DFT results

With r²SCAN, we obtain for AlTaRu₂ (P4/mmm, #123) a number of 4d electrons per ruthenium atom in filled states of 7.4, a centroid of the occupied Ru 4d PDOS (E_F = 0) of -3.04 eV, a number of 5d electrons per tantalum atom in filled states of 3.7, a centroid of the occupied Ta 5d PDOS (E_F = 0) of -3.71 eV, a number of 3p electrons per aluminum atom in filled states of 2.2 and a centroid of the occupied Al 3p PDOS (E_F = 0) of -3.87 eV.
Calculations on Sn₃Pd₄Ca₂Sb (P-4m2, #115) with r²SCAN yield a number of 4d electrons per palladium atom in filled states of 9.4, a centroid of the occupied Pd 4d PDOS (E_F = 0) of -3.41 eV, a number of 5s electrons per tin atom in filled states of 1.5, a centroid of the occupied Sn 5s PDOS (E_F = 0) of -7.60 eV, a number of 5p electrons per tin atom in filled states of 3.0 and a centroid of the occupied Sn 5p PDOS (E_F = 0) of -2.93 eV.
With r²SCAN, we obtain for NiYbGe (Pnma, #62) a number of 5d electrons per ytterbium atom in filled states of 2.1, a centroid of the occupied Yb 5d PDOS (E_F = 0) of -3.56 eV, a number of 4f electrons per ytterbium atom in filled states of 13.6, a centroid of the occupied Yb 4f PDOS (E_F = 0) of -0.36 eV, a number of 3d electrons per nickel atom in filled states of 8.8 and a centroid of the occupied Ni 3d PDOS (E_F = 0) of -1.84 eV.
Calculations on Ru₂NiTa₃ (Cmmm, #65) with r²SCAN yield a number of 5d electrons per tantalum atom in filled states of 3.9, a centroid of the occupied Ta 5d PDOS (E_F = 0) of -3.20 eV, a number of 3d electrons per nickel atom in filled states of 8.8, a centroid of the occupied Ni 3d PDOS (E_F = 0) of -2.55 eV, a number of 4d electrons per ruthenium atom in filled states of 7.3 and a centroid of the occupied Ru 4d PDOS (E_F = 0) of -3.53 eV.
Calculations on Bi₆YLa₅ (C2/m, #12) with r2SCAN+rVV10 yield a number of 6p electrons per bismuth atom in filled states of 3.7 and a centroid of the occupied Bi 6p PDOS (E_F = 0) of -1.79 eV.
With r2SCAN+U+rVV10, we obtain for MnIn2SnCl6 (R-3) a number of 3d electrons per manganese atom in filled states of 5.2, a centroid of the occupied Mn 3d PDOS (E_VBM = 0) of -3.36 eV, a number of 5s electrons per indium atom in filled states of 2.0, a centroid of the occupied In 5s PDOS (E_VBM = 0) of -2.11 eV, a number of 5p electrons per indium atom in filled states of 0.7 and a number of 5s electrons per tin atom in filled states of 1.9.
With r²SCAN, we obtain for YPdIn2 (Cmcm) a number of 5p electrons per indium atom in filled states of 2.2 and a centroid of the occupied In 5p PDOS (E_F = 0) of -2.76 eV.
Calculations on PdRhYCa (P4mm, #99) with r²SCAN yield a number of 4d electrons per yttrium atom in filled states of 2.0, a centroid of the occupied Y 4d PDOS (E_F = 0) of -2.38 eV, a number of 4d electrons per rhodium atom in filled states of 8.7, a centroid of the occupied Rh 4d PDOS (E_F = 0) of -2.06 eV, a number of 4d electrons per palladium atom in filled states of 9.5 and a centroid of the occupied Pd 4d PDOS (E_F = 0) of -2.95 eV.
Calculations on Ir₂YLaB₂N₂ (P4mm, #99) with r²SCAN yield a number of 5d electrons per iridium atom in filled states of 7.9, a centroid of the occupied Ir 5d PDOS (E_F = 0) of -3.37 eV, a number of 2p electrons per boron atom in filled states of 2.2, a centroid of the occupied B 2p PDOS (E_F = 0) of -4.94 eV, a number of 2p electrons per nitrogen atom in filled states of 4.0 and a centroid of the occupied N 2p PDOS (E_F = 0) of -3.87 eV.
With r²SCAN, we obtain for Sn₃Zn₂Ba₃ (Cmcm, #63) a number of 5p electrons per tin atom in filled states of 3.9 and a centroid of the occupied Sn 5p PDOS (E_F = 0) of -2.06 eV.
With r²SCAN, we obtain for SbP2O7 (P21/c) a number of 2p electrons per oxygen atom in filled states of 5.0 and a centroid of the occupied O 2p PDOS (E_VBM = 0) of -3.81 eV.
Calculations on C₁₅H₁₈ClNO₂ (P2₁, #4) with r2SCAN+rVV10 yield a number of 2p electrons per carbon atom in filled states of 2.8, a centroid of the occupied C 2p PDOS (E_VBM = 0) of -4.90 eV, a number of 1s electrons per hydrogen atom in filled states of 0.7, a centroid of the occupied H 1s PDOS (E_VBM = 0) of -5.48 eV, a number of 2p electrons per oxygen atom in filled states of 4.7 and a centroid of the occupied O 2p PDOS (E_VBM = 0) of -2.32 eV.